Simulation summary

Calculations on the reaction Si-O + H2O → Si-OH + H-O of one molecule with one Si-O bond in a-SiO2 after densification (for one representative 1.61 Å Si–O bond, attacked Si coordinated by 4 O, leaving O by 2 Si, Si–O–Si angle 143°) with rev-vdW-DF2 on r2SCAN+rVV10 geometries (remark: barely checked against measurements; the glass is a bond-switching model; probably about 0.2 eV too low, to judge by coupled cluster on molecules) yield a transition-state energy (relative to the free gas and the empty glass) of 1.60 eV.